Computed values

Pb4Cd2TeSSe4 (C2) by r2SCAN → formation energy -0.61 eV/atom
Y4Pd3Cu (Pmm2), neutral palladium antisite on the copper site, 32-atom supercell by HSE06 → density of states within about 0.4 eV of the Fermi level 0.549 states/eV per atom
Sc8Si3Te4Se (R-3m), neutral silicon interstitial, 32-atom supercell, elemental reference states by r2SCAN → formation energy 2.72 eV
Na2SiTeO6 (R3), tellurium-site selenium, substitution level 1/4 by r2SCAN+D3(BJ) → substitution energy 2.18 eV
Li2Ag2TiS4 (I-42m), V substituting for Ti, 1 in 4 by PBEsol → net spin moment of the cell 1 μB, largest spin moment on one atom 0.855 μB
D024 TiPd3, palladium-site cobalt (site 1 of 2), substitution level 1/36 by PBEsol → density of states within about 0.4 eV of the Fermi level 0.354 states/eV per atom
YScCu2O4 (P-3m1) by B1WC → calculated widest gap near the Fermi level 3.750 eV, calculated gap between filled and empty levels 3.750 eV
Ni3Sn2Sb (Cmcm), (110) surface plane, slab thickness = 17.7 Å by HSE06 (remark: doubtful: it includes the strain energy of another functional's geometry) → surface energy 1.30 J/m2
TiTa2Ru4Al (P4/mmm), (110) surface plane, slab thickness = 6.6 Å by HSE06 → calculated band gap 0.00 eV
Sc6SiAs2Se3 (C2/m), neutral Se vacancy (site 1 of 2), 36-atom cell, from the pure elements by SevenNet-l3i5 (machine-learned potential) → formation energy 3.74 eV
Ir3Rh3Al2 (Pmmm) by LAK → density of states within about 0.4 eV of the Fermi level 0.834 states/eV per atom
Y6C2N (C2/m), (010) surface plane, slab thickness = 7.1 Å by r2SCAN → density of states within about 0.2 eV of the Fermi level 0.904 states/eV per atom
Al2NP (Pmc21), (110) surface, 9.0 Å film by HLE17 → calculated band gap 2.42 eV
AlB2-type yttrium disilicide, silicon-site lithium, 6.25% Li-doped by r2SCAN → lattice constant a 4.078 Å, lattice constant c 3.977 Å, change in volume per atom -0.172 %
Hf2Pt2AlSb (I-42d) by N12 → mean electron effective mass 0.72 m_e
HfTi5N4 (P-1), neutral nitrogen vacancy (next to 1 Hf and 5 Ti), 30-atom supercell, elemental reference states by r2SCAN → formation energy 4.28 eV
Mg7Au (Fm-3m), magnesium-site manganese (next to 12 Mg), substitution level 1/56 by LDA (remark: doubtful) → density of states within about 0.4 eV of the Fermi level 0.492 states/eV per atom, net spin moment of the cell 1.854 μB
VPt4Pd2 (C2/m) by optB86b-vdW → calculated band gap 0.00 eV
Ag2InGaSe2Te2 (C2), Bi substituting for Se, 1 in 8 by LDA (remark: doubtful: the moment doesn't fit the electron count, so bands are partly filled on this k-mesh) → net spin moment of the cell 0.855 μB, largest spin moment on one atom 0.427 μB
Mg4SiGe (P4/mmm) by r2SCAN → volume 21.2 Å³/atom
Mg13Mn (C2/m), (100) surface plane, slab thickness = 12.3 Å by r2SCAN (remark: not the ground state) → density of states within about 0.2 eV of the Fermi level 0.416 states/eV per atom, largest spin moment on one atom 3.978 μB
NbAu (Cmme), (100) surface, 7.2 Å film by r2SCAN → density of states within about 0.2 eV of the Fermi level 0.595 states/eV per atom
Sc6GeAs2Te3 (P-1), neutral scandium vacancy (next to 3 As and 3 Te), 36-atom supercell, elemental reference states by optB88-vdW (remark: doubtful: it includes the strain energy of another functional's geometry) → formation energy 2.14 eV
Li2ScMnS4 (P2/m) by r2SCAN → lattice constant a 6.209 Å, lattice constant b 3.641 Å, lattice constant c 6.380 Å